[HSE] Sc2InN, (10-10) film, about 14 Å thick (on the ordered crystal's own axes), with Al for the outermost In: computed band gap = 0.0 eV
[GGA-PBEsol] ZrHfSc6O12 (Pm): E_f = -3.5 eV per atom
[r2SCAN+rVV10] Cu7Ni (P2/m), V_Cu (q = 0) center (site 3 of 5), 32-atom cell, Ni-rich growth conditions: defect formation energy = 1.6 eV
[GGA-PBEsol] Sn6SSe5 (C2/m), (0 1 0) face, 6.3-Å-thick slab: workfunction = 4.3 eV
[HSE12s] Sr2MnO3F (P4/nmm), (100) surface, 3.8 Å film (remark: not the ground state): net magnetization = 0.6 μB/atom
[HSE] Be2LiNaAs2 (P-3m1), (11-20) face, 5.7-Å-thick slab: computed E_g (direct) = 2.094 eV
[MACE-MPA-0 (machine-learned potential)] SnInY (P3m1): Hill-averaged shear modulus G_H = 25.95 GPa, Hill-averaged Young's modulus = 67.47 GPa, elastic tensor component C11 = 109.4 GPa, elastic tensor component C12 = 40.95 GPa, elastic tensor component C13 = 41.77 GPa, elastic tensor component C33 = 60.35 GPa
[GGA-PBEsol] NbTi5O12 (C2/m), neutral O vacancy (site 4 of 5), 36-atom cell, from the pure elements: defect formation energy = 5.1 eV
[HSE] TiZrN2 (I41/amd), (0 0 1) face, 6.6-Å-thick slab: DOS near E_F (about ±0.2 eV) = 0.350 states/eV per atom
[r2SCAN+SOC] Pd2ZrSb (P63/mmc), V_Pd (q = 0) center, cell size N_atoms = 32: DOS near E_F (about ±0.4 eV) = 0.469 states/eV per atom
[r²SCAN] Al2Mo3W3 (Pmm2): V/N = 15 Å³ per atom
[r²SCAN] TaSi2C3 (Cm), Ta_Si (q = 0) center (site 3 of 4), cell size N_atoms = 36: mean radial shift ⟨Δr⟩ of the defect's first neighbours (negative if inward) = 0.153 angstrom, maximum change in position of a host atom = 0.660 angstrom
[PBEsol+DMFT] Al6Ni2Pt3Co (C2/m), Ga_Al center (next to 2 Co, 2 Ni and 4 Pt), substitution level 1/12 (remark: not the ground state): maximum long-time d-shell magnetic moment in the paramagnetic phase = 0.702 Bohr magnetons, maximum equal-time d-shell moment = 1.459 Bohr magnetons
[r²SCAN] Ir2Ba (P4332), V_Ir (q = 0) center, 24-atom cell, Ir-rich growth conditions (remark: doubtful: the cell's symmetry or starting geometry may have kept it from a lower structure): defect formation energy = 3.3 eV
[r²SCAN] Cu2AgSbTe4 (I-42m), V_Sb (q = 0) center, cell size N_atoms = 40: DOS near E_F (about ±0.4 eV) = 0.464 states/eV per atom
[HSE] Zn3Ni4Mn2 (C2/m), (1 1 0) face, 9.9-Å-thick slab (remark: doubtful: it includes the strain energy of another functional's geometry): surface energy = 1.6 J/m2
[HSE] Nb5C4N (R-3m), S_N center, substitution level 1/4: DOS near E_F (about ±0.4 eV) = 0.292 states/eV per atom
[HSEsol] V2NiCuO7 (Cc): electron effective mass = 3.23 m_0
[GGA-PBEsol] Rh12ZrHfSc2 (I4/mmm): E_f = -0.7 eV per atom
[optB88-vdW] TiZr3N4 (I4/mmm), (1 0 0) face, 4.5-Å-thick slab (remark: doubtful): DOS near E_F (about ±0.2 eV) = 0.479 states/eV per atom
[r²SCAN] K2Na2ThO4 (C2/m, monoclinic), Rb on the K site, 1/6 substitution: ΔE_sub = 0.2 eV
[HSE] VTi2WC4 (R3m): DOS near E_F (about ±0.2 eV) = 0.329 states/eV per atom
[GGA-PBEsol] ScAgF4 (P21/c), (010) surface, 5.2 Å film: ionisation energy = 6.8 eV
[DD-RSH-CAM] AuCuCs2Cl2Br4 (I4/mmm), V_Br (q = 0) center, cell size N_atoms = 30: computed E_LUMO − E_HOMO = 1.078 eV, net magnetic moment of the simulation cell (spin only) = 1 Bohr magnetons, largest atomic spin magnetic moment = 0.818 Bohr magnetons
[r2SCAN+SOC] InCu (I4/m): DOS near E_F (about ±0.2 eV) = 0.334 states/eV per atom
[HSE] Mo3Nb2Ta (Amm2), (0 1 0) face, 6.4-Å-thick slab: computed band gap = 0.0 eV
[HSE] WMo3Se6Te2 (Pm), S substituting for Te (next to 2 Mo and 1 W), 1 in 4: computed largest eigenvalue gap in the neighborhood of the Fermi level = 1.262 eV, computed E_LUMO − E_HOMO = 1.262 eV
[vdW-DF-cx] β-lutetium disilicate, Se_O center (site 3 of 3), substitution level 1/28 (remark: doubtful: it includes the strain energy of another functional's geometry): ΔE_sub = 5.1 eV
[HSE] RbScSe2O6 (P63mc), S substituting for O (4-fold site), 1 in 24: unit-cell parameter a = 5.659 angstrom, c-axis lattice parameter = 13.07 angstrom, mean distance between the dopant and the closest atom = 2.141 angstrom, volume change per atom = 4.229 %
[r²SCAN] Ga3PdPt4La2 (C222), Zn_Ga center (8-fold site), substitution level 1/9: ΔE_sub = 0.2 eV
[r²SCAN] V3W3Mo2 (Immm), (010) surface, 10.9 Å film: workfunction = 4.8 eV
[PET-OMat-S (machine-learned potential)] CuY5Te4 (I4/m), (1 1 0) face, 20.1-Å-thick slab: surface energy = 0.5 J/m2